First-principles data

A neutral Si-on-In antisite in Nb4InSiC2 (space group P-6m2) (32-atom cell, from the pure elements) was studied in SevenNet-l3i5 (machine-learned potential), where its defect formation enthalpy ΔHf equals -0.20 eV. Within PET-OMat-S (machine-learned potential), a neutral Hg-site vacancy (V_Hg) (next to 2 Se and 2 Te) in orthorhombic Hg3SSeTe (space group Imm2) (30-atom cell, from the pure elements) is found to have a defect formation enthalpy ΔHf of 1.07 eV. A neutral Mo-on-Nb antisite (site 2 of 2) in TaNb2MoS8 (space group Pmm2) (24-atom cell, from the pure elements) was studied in r²SCAN+SOC (remark: doubtful: it includes the strain energy of another functional's geometry), where its defect formation enthalpy ΔHf equals 0.66 eV. Within WC, a neutral P-on-Al antisite (P_Al) (next to 2 As and 2 P) in orthorhombic Al4PAs2Sb (space group Amm2) (32-atom cell, from the pure elements) (remark: doubtful: it includes the strain energy of another functional's geometry) is found to have a defect formation enthalpy ΔHf of 2.64 eV. Within MACE-MPA-0 (machine-learned potential), a neutral Ga vacancy (next to 3 As and 1 P) in InGa3P2As2 (space group P3m1) (32-atom cell, from the pure elements) is found to have a defect formation enthalpy ΔHf of 2.80 eV. A neutral Pb-on-I antisite (Pb_I) (next to 1 Mn and 2 Pb) in monoclinic PbMn2I6 (space group C2/m) (36-atom cell, from the pure elements) was studied in HSE06+D3(BJ) (remark: doubtful: it includes the strain energy of another functional's geometry), where its defect formation enthalpy ΔHf equals 3.57 eV. A neutral N-site vacancy (V_N) (site 1 of 4) in monoclinic ordered Sn1.5Si1.5N4 (space group C2) (28-atom cell, from the pure elements) was studied in HSE, where its defect formation enthalpy ΔHf equals 2.13 eV. Within HSE, a neutral Y-site vacancy (V_Y) (site 3 of 3) in monoclinic Y5HfN6 (space group C2/m) (36-atom cell, from the pure elements) (remark: doubtful: it includes the strain energy of another functional's geometry) is found to have a defect formation enthalpy ΔHf of 5.12 eV. Within HSE, a neutral Ti-site vacancy (V_Ti) in tetragonal Ba2Ti2O5 (space group P4/mmm) (36-atom cell, from the pure elements) (remark: doubtful: it includes the strain energy of another functional's geometry) is found to have a defect formation enthalpy ΔHf of 2.52 eV. Within r²SCAN+SOC, a neutral Hf-site vacancy (V_Hf) in orthorhombic Hf2ZrTiN2 (space group Amm2) (24-atom cell, from the pure elements) (remark: doubtful: it includes the strain energy of another functional's geometry) is found to have a defect formation enthalpy ΔHf of 3.83 eV. Within r²SCAN+SOC, a neutral F vacancy (next to 1 Ag, 1 Bi and 1 Sr) in SrAg2BiF8 (space group P-1) (36-atom cell, from the pure elements) (remark: doubtful: it includes the strain energy of another functional's geometry) is found to have a defect formation enthalpy ΔHf of 1.90 eV. Within rVV10, a neutral interstitial Cu atom (Cu_i) in trigonal ScBi3Sb2Te9 (space group P3m1) (45-atom cell, from the pure elements) is found to have a defect formation enthalpy ΔHf of 0.71 eV. A neutral O interstitial (O_i) in monoclinic NiV2O6 (space group C2/c) (36-atom cell, from the pure elements) was studied in DFT-LDA (remark: doubtful: it includes the strain energy of another functional's geometry), where its defect formation enthalpy ΔHf equals 0.55 eV. A neutral Y-site vacancy (V_Y) in tetragonal YZnSbO (space group P4/nmm) (32-atom cell, from the pure elements) was studied in r²SCAN, where its defect formation enthalpy ΔHf equals 5.17 eV. A neutral interstitial He atom (He_i) in rhombohedral ZnIn2GeO6 (space group R3) (40-atom cell, from the pure elements) was studied in MACE-MPA-0 (machine-learned potential), where its defect formation enthalpy ΔHf equals 0.41 eV. Within r²SCAN+rVV10, a neutral P-on-Co antisite (P_Co) in monoclinic LiCoPO4 (space group C2/c) (42-atom cell, from the pure elements) is found to have a defect formation enthalpy ΔHf of 3.83 eV. A neutral Ba interstitial (Ba_i) in rhombohedral BaLaTe2 (space group R3m) (28-atom cell, from the pure elements) was studied in rMS-RPBEl (remark: doubtful: it includes the strain energy of another functional's geometry), where its defect formation enthalpy ΔHf equals 2.16 eV. A neutral Sb-site vacancy (V_Sb) (7-fold site) in hexagonal La3HfSb5 (space group P6_3/mcm) (36-atom cell, from the pure elements) was studied in r²SCAN, where its defect formation enthalpy ΔHf equals 2.06 eV. Within r²SCAN+rVV10, a neutral interstitial Cu atom (Cu_i) in monoclinic Pb7S5SeTe (space group Cm) (42-atom cell, from the pure elements) is found to have a defect formation enthalpy ΔHf of 1.28 eV. A neutral P-on-As antisite (P_As) in monoclinic InAl3P3As (space group C2) (48-atom cell, from the pure elements) was studied in MACE-MPA-0 (machine-learned potential), where its defect formation enthalpy ΔHf equals -0.35 eV. Within r²SCAN, a neutral Ba-site vacancy (V_Ba) in orthorhombic BaGa2O4 (space group Ama2) (42-atom cell, from the pure elements) is found to have a defect formation enthalpy ΔHf of 10.09 eV. A neutral Li-on-Ru antisite (Li_Ru) in monoclinic LiSc2RuO6 (space group P2_1/c) (40-atom cell, from the pure elements) was studied in GGA-PBEsol (remark: not the ground state), where its defect formation enthalpy ΔHf equals 2.21 eV. A neutral Se-site vacancy (V_Se) in monoclinic Cu2CdSnS3Se (space group Cm) (32-atom cell, from the pure elements) was studied in SevenNet-0 (machine-learned potential), where its defect formation enthalpy ΔHf equals 1.44 eV. A neutral H interstitial in ZrRhAs (space group P31m) (27-atom cell, from the pure elements) was studied in HSE (remark: doubtful: it includes the strain energy of another functional's geometry), where its defect formation enthalpy ΔHf equals 0.54 eV.